r2SCAN+rVV10+SOC predicts that the Pb_{Ga} defect in GaAl3Sb4 [Pm] (1 in 4) (remark: doubtful: it includes the strain energy of another functional's geometry) has a substitution energy of 1.3 eV.
MACE-MPA-0 (machine-learned potential) predicts that the Ir_{Co} defect in CoPt3 [I4/mmm] (1 in 8) has a substitution energy of 0.5 eV.
r2SCAN+D3(BJ)-ATM gives the Sn_{Sb} defect in a sheet of Cu2Sb2S5 (1 in 8) (remark: doubtful: the cells may differ in a second way, such as a distortion that only some of them made, so their differences needn't come from the stated change) a substitution energy of -0.6 eV.
r2SCAN-L gives the Si_{Al} defect (next to 8 Al, 2 Nb, 1 Ta and 1 W) in TaNbWAl9 [Fmm2] (1 in 27) (remark: doubtful: it includes the strain energy of another functional's geometry) a substitution energy of 0.9 eV.
MACE-MPA-0 (machine-learned potential) gives the Li_{Na} defect (site 2 of 2) in Na2CaSnBr6 [R3] (1 in 6) a substitution energy of 0.2 eV.
rVV10 predicts that the P_{As} defect (next to 3 Ga and 1 In) in InGaAs2 [Pmm2] (1 in 12) (remark: doubtful: it includes the strain energy of another functional's geometry) has a substitution energy of -0.1 eV.
GGA-PBEsol gives the Cu_{Ga} defect in Ga2S2Te [I4_1md] (1 in 16) (remark: doubtful) a substitution energy of 2.3 eV.
HSE06 gives the Cd_{Pd} defect in Zr2PdAu3 [P4mm] (1 in 4) a substitution energy of 2.1 eV.
GGA-PBEsol predicts that the Cd_{Ga} defect in In2Ga2PAs3 [P-4m2] (1 in 8) has a substitution energy of 1.0 eV.
GGA-PBEsol gives the In_{Ge} defect (next to 4 Sn) in Sn5Ge7 [P3] (1 in 21) a substitution energy of 0.5 eV.
BLYP gives the Zr_{Y} defect in YScAl2N4 [R3m] (1 in 4) (remark: doubtful: it includes the strain energy of another functional's geometry) a substitution energy of -0.5 eV.
MACE-MPA-0 (machine-learned potential) gives the Cs_{Rb} defect (4-fold site) in Rb2PdO2 [Cmc2_1] (1 in 12) a substitution energy of 0.2 eV.